- Si(110) surface whose outermost atoms are each bonded to one terminal H, ordered monolayer of the alkene C12H7F17 (Si-H* + R-CH=CH2 → Si-CH2CH2R*, R = 1H,1H,2H,2H-perfluorodecyl), grafting density 3.19 molecules/nm², 2 per simulation cell: rev-vdW-DF2 N_gauche in the tails 0 per cell, average number of bonds anchoring the adsorbate to the surface 1 per molecule, average C–Si bond length (molecule–surface) 1.92 angstrom
- bare monoclinic ZrO2(001), ordered monolayer of the thiol C4H10S (R-SH → RS* + H*, R = butyl, H* on a surface anion), 2.48 molecules per nm², 2 per cell: rev-vdW-DF2 N_gauche in the tails 0 per cell, average number of bonds anchoring the adsorbate to the surface 2 per molecule, average S–Zr bond length (molecule–surface) 2.74 angstrom
- clean h-La2O3(0001) surface, ordered monolayer of the amine C10H6F17N (R-NH2 → RNH2*, R = 1H,1H,2H,2H-perfluorodecyl), grafting density 2.99 molecules/nm², 2 per simulation cell: rev-vdW-DF2 N_gauche in the tails 1 per cell, average number of bonds anchoring the adsorbate to the surface 1 per molecule, average N–La bond length (molecule–surface) 2.75 angstrom
- bare (0001)-oriented ruthenium surface, ordered monolayer of the phosphonic acid C12H27O3P (R-PO(OH)2 → RPO3H* + ½ H2, R = dodecyl), grafting density 4.54 molecules/nm², 2 per simulation cell: rev-vdW-DF2 N_gauche in the tails 0 per cell, average number of bonds anchoring the adsorbate to the surface 3 per molecule, average O–Ru bond length (molecule–surface) 2.23 angstrom
- bare (111)-oriented aluminum surface, ordered monolayer of the phosphonic acid C11H23O3P (R-PO(OH)2 → RPO3H* + ½ H2, R = undec-10-enyl), grafting density 4.84 molecules/nm², 1 per simulation cell: rev-vdW-DF2 N_gauche in the tails 0 per cell, average number of bonds anchoring the adsorbate to the surface 2 per molecule, average O–Al bond length (molecule–surface) 1.96 angstrom
- pristine (110) face of RuAl, ordered monolayer of the amine C8H19N (R-NH2 → RNH2*, R = octyl), grafting density 3.99 molecules/nm², 1 per simulation cell: rev-vdW-DF2 (remark: r2SCAN+rVV10's magnetism here may be an artefact) N_gauche in the tails 0 per cell, average number of bonds anchoring the adsorbate to the surface 1 per molecule, adsorbate–surface N–Ru bond length 2.24 angstrom
- pristine (100) face of MgO, ordered monolayer of the thiol C10H5F17S (R-SH → RS* + H*, R = 1H,1H,2H,2H-perfluorodecyl, H* on a surface anion), grafting density 3.79 molecules/nm², 2 per simulation cell: rev-vdW-DF2 (remark: protons moved, so the layer isn't quite the equation's product) N_gauche in the tails 0 per cell, average number of bonds anchoring the adsorbate to the surface 1 per molecule, average S–Mg bond length (molecule–surface) 2.66 angstrom
- clean TiO2 anatase (101), ordered monolayer of the carboxylic acid C12H25NO2 (R-COOH → RCOO* + H*, R = 11-aminoundecyl, H* on a surface anion), grafting density 3.45 molecules/nm², 2 per simulation cell: rev-vdW-DF2 N_gauche in the tails 0 per cell, average number of bonds anchoring the adsorbate to the surface 1.5 per molecule, average O–Ti bond length (molecule–surface) 2.04 angstrom
- bare WC(0001), ending in W, ordered monolayer of the phosphonic acid C18H39O3P (R-PO(OH)2 → RPO3H* + ½ H2, R = octadecyl), grafting density 3.9 molecules/nm², 2 per simulation cell: rev-vdW-DF2 N_gauche in the tails 0 per cell, average number of bonds anchoring the adsorbate to the surface 3 per molecule, average O–W bond length (molecule–surface) 2.26 angstrom
- pristine (100) face of TiC, ordered monolayer of the carboxylic acid C5H10O2 (R-COOH → RCOO* + ½ H2, R = butyl), grafting density 3.57 molecules/nm², 1 per simulation cell: rev-vdW-DF2 N_gauche in the tails 0 per cell, average number of bonds anchoring the adsorbate to the surface 2 per molecule, average O–Ti bond length (molecule–surface) 2.06 angstrom
- bare tetragonal SrTiO3(001), SrO-ended, ordered monolayer of the amine C4H11N (R-NH2 → RNH2*, R = butyl), grafting density 3.3 molecules/nm², 1 per simulation cell: rev-vdW-DF2 N_gauche in the tails 0 per cell, average number of bonds anchoring the adsorbate to the surface 1 per molecule, adsorbate–surface N–Sr bond length 2.74 angstrom
- bare rutile SnO2(110), ordered monolayer of the alcohol C4H10O (R-OH → RO* + H*, R = butyl, H* on a surface anion), 4.66 molecules per nm², 2 per cell: rev-vdW-DF2 (remark: sensitive to the slab's thickness; protons moved, so the layer isn't quite the equation's product) N_gauche in the tails 0 per cell, average number of bonds anchoring the adsorbate to the surface 1 per molecule, average O–Sn bond length (molecule–surface) 2.17 angstrom
- 4H-SiC(0001), with one OH on each top Si atom, ordered monolayer of the aminosilane C10H16F9NSi (O-H* + R-SiMe2(NMe2) → O-SiMe2R* + HNMe2, R = 1H,1H,2H,2H-perfluorohexyl), grafting density 2.04 molecules/nm², 1 per simulation cell: rev-vdW-DF2 (remark: on the hexagonally stacked one of this polytype's two terraces) N_gauche in the tails 0 per cell, average number of bonds anchoring the adsorbate to the surface 1 per molecule, adsorbate–surface Si–O bond length 1.68 angstrom